Simulation summary

- La2Hg (P63/mmc), on the lattice of La2In: PBEsol theoretical band gap 0.00 eV